Simulation summary

We ran harmonic transition-state theory on rev-vdW-DF2 on the reaction Al(dmap)I2* → AlI2* + dmap* on Al/Cu-terminated η2-CuAl(001) (axes b < c < a) (dmap: 1-dimethylamino-2-propoxide) (remark: this method missed its lab check on barriers) and found that its log10 k_fwd (s⁻¹) at 200 °C is 4.7, its log10 k_fwd (s⁻¹) at 300 °C is 6.3, its log10 k_fwd (s⁻¹) at 400 °C is 7.3, its log10 of the site-normalized backward rate constant in s⁻¹ at unit coverages, 300 °C is 8.4 and its log₁₀ of the surface reaction probability per collision from the gas phase at 300 °C is 0.0.